DFT results

crystal; method; remark; result
Al(111) [Fm-3m] deposited on LaCuO2(11-20) [R-3m], lattice match 4; r2SCAN+rVV10 with HSE06 band edges; this method failed a lab check: a barrier's change between two metals on one substrate; "electron barrier 1.17 eV; hole barrier 2.64 eV"
F-43m BP(110) on P21/c SrNb2O6(010); r2SCAN+rVV10; -; "work of separation 1.04 J/m²; shortest distance across 1.41 Å; interface dipole 1.62 eV"
Ti2CCl2/ML GaTe junction; r2SCAN+rVV10 with HSE06 band edges; this method failed a lab check: a barrier's change between two contacts, against spectra; "electron barrier 0.911 eV; hole barrier 1.21 eV"
Sn(100) on Al2O3(0001) (corundum structure); r2SCAN+rVV10; -; spacing 2.46 Å